Calculated properties

DD-PBE0 on HSE06 geometries predicts that Mg on Zr's site in monoclinic ZrO2 [P21/c] (charge -1, spin 1/2, about C1 symmetry, nucleus: Zr with 7 O at 2.05 to 2.25 Å, 2.25 Å from the atom with the most spin) (remark: this charge is never the stable one; the isotropic part lacks core polarization) has a b(⁹¹Zr) (axial hf coupling, A∥ = a + 2b) of 0.53 MHz.